{"compound": "ThTc₂Al₁₀", "space_group": "Cmcm", "system": "(001) face", "method": "r2SCAN", "surface energy γ [J/m^2]": 1.50}
{"compound": "silver perrhenate", "space_group": "I4₁/a", "system": "(211) face", "method": "r2SCAN+rVV10", "surface energy γ [J/m^2]": 0.52}
{"compound": "Fe7Ni3", "space_group": "C2/m", "system": "(310) surface", "method": "r2SCAN", "surface energy γ [J/m^2]": 2.48}
{"compound": "YCr(BO₃)₂", "space_group": "R3̄", "system": "(011̄2) face", "method": "r2SCAN+U", "surface energy γ [J/m^2]": 1.20}
{"compound": "LuZrN₂", "space_group": "R3̄m", "system": "(101̄4) face", "method": "r2SCAN", "surface energy γ [J/m^2]": 1.46}
{"compound": "HfZr2Si2", "space_group": "P4/mbm", "system": "(111) surface", "method": "r2SCAN", "surface energy γ [J/m^2]": 2.13}
{"compound": "TmNi₆Si₄", "space_group": "P6̄m2", "system": "(202̄1) face, without spin polarization", "method": "r2SCAN", "surface energy γ [J/m^2]": 1.75}
{"compound": "Fe2Zn", "space_group": "P-3m1", "system": "(01-11) surface", "method": "r2SCAN", "surface energy γ [J/m^2]": 1.86}
{"compound": "Zr2Be2Tl", "space_group": "P4/mbm", "system": "(201) surface", "method": "r2SCAN", "surface energy γ [J/m^2]": 1.85}
{"compound": "AgCuCdSnSe4", "space_group": "I-4", "system": "(112) surface", "method": "r2SCAN+rVV10", "surface energy γ [J/m^2]": 0.55}
{"compound": "AgCu2SbTe4", "space_group": "I-42m", "system": "(312) surface", "method": "r2SCAN+rVV10", "surface energy γ [J/m^2]": 0.45}
{"compound": "A15 Nb₃Ir", "system": "(111) face", "method": "r2SCAN", "surface energy γ [J/m^2]": 2.86}
{"compound": "LuCu₂O₄", "space_group": "I4₁/a", "system": "(211) face", "method": "r2SCAN", "remark": "may be polar", "surface energy γ [J/m^2]": 1.40}
{"compound": "Tb₂NiSi₂", "space_group": "C2/m", "system": "(201̄) face, without spin polarization", "method": "r2SCAN", "surface energy γ [J/m^2]": 0.97}
{"compound": "In2PbTe", "space_group": "I-42d", "system": "(100) surface", "method": "r2SCAN+rVV10", "remark": "perhaps lowered by a distortion", "surface energy γ [J/m^2]": 0.45}
{"compound": "Tl₄As₂O₇", "space_group": "C2/c", "system": "(112) face", "method": "r2SCAN+rVV10", "surface energy γ [J/m^2]": 0.38}